1. PdIr3Sr2As4 in P-4m2: r2SCAN reflectivity at 450 nm 40 %, reflectivity at 550 nm 41 %, reflectivity at 633 nm 53 %, reflectivity at 650 nm 56 %
2. Ni2Mg2Sr in I4/mmm: r2SCAN reflectivity at 450 nm 65 %, reflectivity at 550 nm 63 %, reflectivity at 633 nm 63 %, reflectivity at 650 nm 63 %
3. Bi4ZnLa2 in P-4m2: r2SCAN+rVV10 reflectivity at 450 nm 50 %, reflectivity at 550 nm 47 %, reflectivity at 633 nm 46 %, reflectivity at 650 nm 46 %
4. La2GeSb in Cmcm: r2SCAN+rVV10 reflectivity at 450 nm 43 %, reflectivity at 550 nm 40 %, reflectivity at 633 nm 41 %, reflectivity at 650 nm 41 %